Bi-for-Ta substitution in amorphous Ta50N32O18, averaged over sites by RPBE on r2SCAN geometries (remark: not checked against measurements; a learned potential made the glass; some hops differ from the host atom's; only 2 sites gave a value; sites were chosen for an easy hop of the host's atom) -> attractive interaction energy with a neighbouring Ta vacancy (negative if repulsive) 0.05 eV